Task: estimate the DFT-PBEsol result for rutile TiO2 with 1 Ge for Ti in 8 formula units ((101) film clamped to the lattice of SnO2, space group P1, the ideal rutile cell's axes) (remark: the same calculation in PBEsol on the r2SCAN+rVV10 structure missed its lab check).
Answer: high-frequency dielectric constant along a 5.78, ε_∞ along b 5.79 and ε_∞ along c 7.57